{"formula": "Na6TlBr8", "sg": "Fm-3m, no. 225", "xc": "r²SCAN+rVV10", "mean Bader charge (Na) [e]": 0.87, "mean Bader charge (Tl) [e]": 0.84, "mean Bader charge (Br) [e]": -0.76}
{"formula": "Zn7Ga5", "sg": "C2/m, no. 12", "xc": "DFT (r2SCAN)", "mean Bader charge (Zn) [e]": 0.04, "mean Bader charge (Ga) [e]": -0.06}
{"formula": "Ti5C4N", "sg": "Immm, no. 71", "xc": "DFT (r2SCAN)", "mean Bader charge (Ti) [e]": 1.82, "mean Bader charge (C) [e]": -1.84, "mean Bader charge (N) [e]": -1.74}
{"formula": "SrPb5Se6", "sg": "C2/m, no. 12", "xc": "r²SCAN+rVV10", "mean Bader charge (Sr) [e]": 1.49, "mean Bader charge (Pb) [e]": 0.95, "mean Bader charge (Se) [e]": -1.04}
{"formula": "C7H6K3N3O4PbS3", "sg": "P21/m, no. 11", "xc": "r²SCAN+rVV10", "mean Bader charge (S) [e]": 0.11}
{"formula": "ScPoBr", "sg": "Pmmn", "xc": "r²SCAN+rVV10", "mean Bader charge (Sc) [e]": 1.72, "mean Bader charge (Po) [e]": -1.02, "mean Bader charge (Br) [e]": -0.70}
{"formula": "Mn3FeTe6", "sg": "R3, no. 146", "xc": "DFT (r2SCAN)", "mean Bader charge (Mn) [e]": 0.93, "mean Bader charge (Fe) [e]": 0.82, "mean Bader charge (Te) [e]": -0.60}
{"formula": "Cs2AgLaI6", "sg": "P-3m1, no. 164", "xc": "r²SCAN+rVV10", "mean Bader charge (Cs) [e]": 0.86, "mean Bader charge (Ag) [e]": 0.34, "mean Bader charge (La) [e]": 1.83, "mean Bader charge (I) [e]": -0.65}
{"formula": "Nb8O3(PO4)(P2O7)7", "sg": "P1, no. 1", "xc": "DFT (r2SCAN)", "mean Bader charge (Nb) [e]": 2.85, "mean Bader charge (P) [e]": 3.92, "mean Bader charge (O) [e]": -1.46}
{"formula": "Pd8Bi2S", "sg": "Immm, no. 71", "xc": "DFT (r2SCAN)", "mean Bader charge (Pd) [e]": -0.11, "mean Bader charge (Bi) [e]": 0.60, "mean Bader charge (S) [e]": -0.33}
{"formula": "dimanganese phosphide", "sg": "Pnma, no. 62", "xc": "DFT (r2SCAN)", "mean Bader charge (Mn) [e]": 0.58, "mean Bader charge (P) [e]": -1.17}
{"formula": "SrBe2N2", "sg": "I4/mcm, no. 140", "xc": "DFT (r2SCAN)", "mean Bader charge (Sr) [e]": 1.49, "mean Bader charge (Be) [e]": 1.69, "mean Bader charge (N) [e]": -2.43}
{"formula": "Ba2MgMo4O10(SeO3)4", "sg": "P1, no. 1", "xc": "r²SCAN+U", "mean Bader charge (Ba) [e]": 1.72, "mean Bader charge (Mg) [e]": 1.76, "mean Bader charge (Mo) [e]": 2.71, "mean Bader charge (Se) [e]": 2.10, "mean Bader charge (O) [e]": -1.11}
{"formula": "CaCu6Sn6", "sg": "Immm, no. 71", "xc": "DFT (r2SCAN)", "mean Bader charge (Ca) [e]": 1.31, "mean Bader charge (Cu) [e]": -0.13, "mean Bader charge (Sn) [e]": -0.09}
{"formula": "MgZn2S3", "sg": "Imm2", "xc": "DFT (r2SCAN)", "mean Bader charge (Mg) [e]": 1.67, "mean Bader charge (Zn) [e]": 0.96, "mean Bader charge (S) [e]": -1.20}
{"formula": "Co5GaAl2B2", "sg": "P4/mbm", "xc": "DFT (r2SCAN)", "mean Bader charge (Co) [e]": -0.64, "mean Bader charge (Ga) [e]": 0.19, "mean Bader charge (Al) [e]": 2.09, "mean Bader charge (B) [e]": -0.59}
{"formula": "SeI2Cl", "sg": "P1, no. 1", "xc": "r²SCAN+rVV10", "mean Bader charge (Se) [e]": 0.26, "mean Bader charge (I) [e]": 0.08, "mean Bader charge (Cl) [e]": -0.43}
{"formula": "BaSrPd2As2", "sg": "P-3m1, no. 164", "xc": "r²SCAN+rVV10", "mean Bader charge (Ba) [e]": 1.31, "mean Bader charge (Sr) [e]": 1.44, "mean Bader charge (Pd) [e]": -0.56, "mean Bader charge (As) [e]": -0.81}
{"formula": "Co2Rh3Pt4", "sg": "C2/m, no. 12", "xc": "DFT (r2SCAN)", "mean Bader charge (Co) [e]": 0.64, "mean Bader charge (Rh) [e]": 0.06, "mean Bader charge (Pt) [e]": -0.37}
{"formula": "Na2PdF6", "sg": "P321", "xc": "DFT (r2SCAN)", "mean Bader charge (Na) [e]": 0.91, "mean Bader charge (Pd) [e]": 1.90, "mean Bader charge (F) [e]": -0.62}
{"formula": "Li3Zn2SbO6", "sg": "C2/m, no. 12", "xc": "DFT (r2SCAN)", "mean Bader charge (Li) [e]": 0.91, "mean Bader charge (Zn) [e]": 1.32, "mean Bader charge (Sb) [e]": 2.99, "mean Bader charge (O) [e]": -1.39}
{"formula": "Ca8Sb5Te", "sg": "I-4, no. 82", "xc": "r²SCAN+rVV10", "mean Bader charge (Ca) [e]": 1.39, "mean Bader charge (Sb) [e]": -1.92, "mean Bader charge (Te) [e]": -1.53}
{"formula": "KAuI3", "sg": "P21/c, no. 14", "xc": "r²SCAN+rVV10", "mean Bader charge (K) [e]": 0.85, "mean Bader charge (Au) [e]": 0.07, "mean Bader charge (I) [e]": -0.30}
{"formula": "Rb3CdH5", "sg": "I4/mcm", "xc": "DFT (r2SCAN)", "mean Bader charge (Rb) [e]": 0.80, "mean Bader charge (Cd) [e]": 0.49, "mean Bader charge (H) [e]": -0.58}
{"formula": "Sc2WMn3", "sg": "C2/m, no. 12", "xc": "DFT (r2SCAN)", "mean Bader charge (Sc) [e]": 1.46, "mean Bader charge (W) [e]": -1.29, "mean Bader charge (Mn) [e]": -0.54}
{"formula": "NbPd7Pt4", "sg": "P-1", "xc": "DFT (r2SCAN)", "mean Bader charge (Nb) [e]": 1.66, "mean Bader charge (Pd) [e]": -0.07, "mean Bader charge (Pt) [e]": -0.30}
{"formula": "TlCaCrF6", "sg": "Imma, no. 74", "xc": "r²SCAN+U", "mean Bader charge (Tl) [e]": 0.91, "mean Bader charge (Ca) [e]": 1.70, "mean Bader charge (Cr) [e]": 2.05, "mean Bader charge (F) [e]": -0.78}
{"formula": "KGeSe3", "sg": "P-1, no. 2", "xc": "r²SCAN+rVV10", "mean Bader charge (K) [e]": 0.83, "mean Bader charge (Ge) [e]": 1.02, "mean Bader charge (Se) [e]": -0.62}
{"formula": "Bi2AsP", "sg": "R3m, no. 160", "xc": "r²SCAN+rVV10", "mean Bader charge (Bi) [e]": 0.64, "mean Bader charge (As) [e]": -0.57, "mean Bader charge (P) [e]": -0.71}
{"formula": "BaNiCrS3", "sg": "Cmcm, no. 63", "xc": "DFT (r2SCAN)", "mean Bader charge (Ba) [e]": 1.45, "mean Bader charge (Ni) [e]": 0.52, "mean Bader charge (Cr) [e]": 1.35, "mean Bader charge (S) [e]": -1.11}
{"formula": "SrTaRh2", "sg": "P4/mmm, no. 123", "xc": "DFT (r2SCAN)", "mean Bader charge (Sr) [e]": 1.20, "mean Bader charge (Ta) [e]": 1.46, "mean Bader charge (Rh) [e]": -1.33}
{"formula": "Ba8Bi4Zr3O24", "sg": "I4/mmm, no. 139", "xc": "DFT (r2SCAN)", "mean Bader charge (Ba) [e]": 1.60, "mean Bader charge (Bi) [e]": 2.58, "mean Bader charge (Zr) [e]": 2.65, "mean Bader charge (O) [e]": -1.30}